Computed values

ordered Ba0.5Sr0.5Ga2 in P6/mmm by r2SCAN -> formation energy -0.59 eV/atom